First-principles data

| Formula | Space group | Functional | Formation energy per atom [eV/atom] |
|---|---|---|---|
| K3SeS2 | P31m, trigonal | r2SCAN+rVV10 | -1.11 |
| Nb5Si2B | Fmmm, orthorhombic | DFT-PBE | -0.65 |
| ScBiSr2O6 | Fm-3m, cubic | r2SCANh | -2.63 |
| KClF2 | I4/mcm, tetragonal | r2SCAN+rVV10 | -1.80 |
| K6Si2O7 | R-3, rhombohedral | DFT-PBEsol | -2.21 |
| RuNiLiO4 | P2/m, monoclinic | r2SCAN+U | -1.41 |
| Ag2Mo2O7 | P-1 | r2SCANh | -1.57 |
| NaHCl2 | R-3m, rhombohedral | DFT-PBE | -1.18 |